Calculated properties

At the r2SCAN ΔSCF on r2SCAN+rVV10 geometries level, a surface Cu atom (bonded to 2 Cl and 8 Cu; 1.7 Å below the surface's top heavy atom; one of 16 alike) of Cu(100), with half a layer of Cl in fourfold hollows (c(2×2)) shows a core-level Cu 2p3/2 binding energy (from the Fermi level, calibrated to one measured line) of 932.45 eV, a core-level Cu 2p3/2 binding-energy shift (relative to the substrate's own line) of -0.35 eV, an initial-state part of the Cu 2p3/2 shift (relative to the substrate's own line) of -0.67 eV and a final-state (screening) part of the Cu 2p3/2 shift (relative to the substrate's own line) of 0.32 eV.